Simulation summary

## C2Li4NP3 (No. 38)
DFT (LDA) results
remark: doubtful: it includes the strain energy of another functional's geometry
ΔH_mix relative to Li2CN2 (I4/mmm) and Li2CP2 (I4/mmm): 26.11 meV per atom